[DFT (r2SCAN)] LuFe4B in P6/mmm, hexagonal, (10-11) slab: work function = 3.70 eV
[r2SCAN+rVV10] La3ZrSb5 in P6_3/mcm, hexagonal, (21-30) slab: work function = 3.50 eV
[r2SCAN+rVV10] LaNiIn4 in Cmcm, (100) surface, no spin: work function = 4.01 eV
[DFT (r2SCAN)] Ni5Os2 in C2/c, monoclinic, (201) slab, non-spin-polarized: work function = 5.28 eV
[DFT (r2SCAN)] Li3ZnAl2 in P2_1/m, monoclinic, (010) slab: work function = 4.04 eV
[DFT (r2SCAN)] Cu10In7 in C2/m, monoclinic, (20-1) slab: work function = 4.33 eV
[r2SCAN+rVV10] Cs3In2Sb2 in Immm, orthorhombic, (013) slab: work function = 2.24 eV
[DFT (r2SCAN)] RuSn in P2_13, cubic, (100) slab: work function = 4.50 eV
[DFT (r2SCAN)] telluropalladinite (Pd9Te4), (011) slab: work function = 4.68 eV
[DFT (r2SCAN)] Fe8Al2Si in C2/m, monoclinic, (112) slab: work function = 4.69 eV
[DFT (r2SCAN)] MgZr2Ga2 in P4/mbm, tetragonal, (210) slab: work function = 4.26 eV
[DFT (r2SCAN)] RuBe4 in Cmcm, (010) surface: work function = 4.41 eV
[DFT (r2SCAN)] Rb5Sb2As2 in C2/m, monoclinic, (100) slab: work function = 1.47 eV
[DFT (r2SCAN)] BaAgZn in P-6m2, hexagonal, (11-22) slab: work function = 2.59 eV
[DFT (r2SCAN)] Y2Ni2Al in Immm, orthorhombic, (013) slab, non-spin-polarized: work function = 3.42 eV
[DFT (r2SCAN)] La2BiO2 in I4/mmm, tetragonal, (103) slab: work function = 2.81 eV
[r2SCAN+rVV10] TaNbB in Cmcm, orthorhombic, (101) slab: work function = 4.54 eV
[DFT (r2SCAN)] HoMgSn in I4/mmm, (001) surface: work function = 3.25 eV
[DFT (r2SCAN)] LaIrIn2 in Cmcm, orthorhombic, (112) slab: work function = 3.74 eV
[DFT (r2SCAN)] Fe2NiB in Pnma, orthorhombic, (111) slab: work function = 4.15 eV
[DFT (r2SCAN)] Nb2RuAl3 in P6_3/mmc, hexagonal, (10-11) slab: work function = 4.28 eV
[DFT (r2SCAN)] Y2Ni in Pnma, orthorhombic, (001) slab, non-spin-polarized: work function = 2.64 eV
[DFT (r2SCAN)] La3As2Cl in Immm, orthorhombic, (011) slab: work function = 2.59 eV
[DFT (r2SCAN)] Ba2Ag3InSn4 in C2, monoclinic, (201) slab: work function = 3.77 eV
[DFT (r2SCAN)] BiReO4 in Cmcm, (041) surface: work function = 4.06 eV
[DFT (r2SCAN)] Sc2CSb in P63/mmc, (10-12) surface: work function = 3.15 eV
[DFT (r2SCAN)] KNd2S3 in P6_3/mmc, hexagonal, (0001) slab: work function = 1.54 eV
[DFT (r2SCAN)] BaB6 in Pm-3m, (111) surface: work function = 3.83 eV [measured: BaB6 (Pm-3m): work function 3.45 eV (Richardson constant 16 A/cm2K2)]
[DFT (r2SCAN)] TiMoN2 in Pmmn, (001) surface: work function = 3.68 eV
[DFT (r2SCAN)] Ti4TaOs in C2/m, monoclinic, (001) slab: work function = 3.69 eV
[r2SCAN+rVV10] Ta7W in R-3m, rhombohedral, (01-12) slab: work function = 4.93 eV
[DFT (r2SCAN)] ZrTi2N in P6_3/mmc, hexagonal, (10-12) slab: work function = 3.71 eV